Computed values

Pd4Ti5P4 (space group I4/m) by r2SCAN → real relative permittivity (n² − k²) at 633 nm -0.30, imaginary part of the dielectric function at 633 nm 20
IrNi8Co2 (space group C2/m) by r2SCAN → shear modulus 105 GPa, Young's modulus (Y) 273 GPa, Poisson's ratio 0.30, mass density 10.7 g/cm3, bulk modulus B 230 GPa, universal anisotropy index (5G_V/GR + KV/KR − 6) 1.3
C10H14N3NaO5S (space group P-1) by r2SCAN+rVV10 → elastic stiffness C44 13.2 GPa, elastic stiffness C55 20.8 GPa, elastic stiffness C66 11.6 GPa, elastic stiffness C14 -5.0 GPa, elastic stiffness C15 -8.5 GPa, elastic stiffness C16 -4.6 GPa
BaTaVO6 (space group P3) by r2SCAN shifted to the HSE06 gap → RI at 589 nm (polarization ⊥ c) 2.20, refractive index along the c axis at 589 nm 1.99
YRuSn3 (space group I4mm), 119Sn Mössbauer spectrum by r2SCAN → average Mössbauer isomer shift (IS) referenced to CaSnO3 or SnO2 2.00 mm/s
Ag3SbI2Cl6 (space group C2/m) by r2SCAN+rVV10 → mean atomic volume 27.1 A^3/atom
Ag4Pd5Mg (space group P4/mmm) by r2SCAN → CIE L* 82, CIELAB red-green coordinate a* -1, b* value 6, C* value in CIELAB color space 6
Fe2Sn(PO4)3 (space group R-3c) by r2SCAN+U → absolute local spin moment on Fe including SOC 3.99 μB, absolute local spin moment on Sn including SOC 0.21 μB
Ni2GdSi2 (space group I4/mmm) by r2SCAN → total magnetic moment per atom 0.00 μB per atom
Fe4Zr3Ge2 (space group P-62m) by r2SCAN → density of electronic states at εF 0.72 per eV per atom
GdCrSO6 (space group P-31c) by r2SCAN+U → average net Bader charge per Gd atom 2.30 e, average net Bader charge per Cr atom 1.87 e, average net Bader charge per S atom 3.35 e, average net Bader charge per O atom -1.25 e
Al3AuBa2 (space group Fmmm) by r2SCAN → plasma energy ħω_p 3.62 eV, rms electron group velocity at EF 4.08 ×10⁵ m/s, electrical resistivity times electron MFP 18.1 ×10⁻¹⁶ Ω m², smallest principal plasma frequency 1.88 eV, Drude plasma energy (maximum over directions) 4.26 eV, ρ0λ along the best axis 13.8 ×10⁻¹⁶ Ω m²
Pd5YCaP2 (space group P4/mmm) by r2SCAN → interband ε2 at 3 eV 9.3, interband ε2 at 5 eV 5.6
AlGa2PdLa (space group I-4m2) by r2SCAN → mean atomic volume 19.7 A^3/atom
FeTi6Sb2 (space group P-62m) by r2SCAN → total magnetic moment per atom 0.08 μB per atom
C14H16N6O4 (space group P2_1) by r2SCAN+rVV10 shifted to the HSE06 gap → lowest photon energy with direct absorption coefficient α_dir ≥ 1 μm⁻¹ 5.10 eV, computed absorption threshold measured from the band-gap energy 0.29 eV, lowest photon energy with direct absorption coefficient α_dir ≥ 10 μm⁻¹ 5.72 eV, direct-transition absorption coefficient α(589 nm) 0.00 per μm, ideal PCE at 0.5 μm absorber thickness (direct transitions only) 0.0 %